Simulation summary

amorphous InGaZnO4 of low density (5.24 g/cm³), Ga atom (with a share of the trapped electrons; neighbours O at 1.81 and 1.94 Å; H at 1.82 Å; nearest metal In at 2.61 Å; 1.72 Å from the defect) at an O vacancy holding one H (charge -1; as H on metal; the missing O was bonded to 2 Ga and 1 Zn; nearest metals Ga at 1.7 Å, Ga at 1.8 Å, Zn at 3.1 Å, Zn at 3.3 Å and In at 3.4 Å) by HSE06 ΔSCF on r2SCAN geometries (remark: not checked against measurements; a learned potential made the glass; metals trap two of the electrons, and in HSE06 such forms are almost never as stable as charge +1; without the cell's charged background, about 0.2 eV higher per unit of positive charge) => Ga 2p core-level shift (CLS) from the mean Ga binding energy in the pristine film -0.01 eV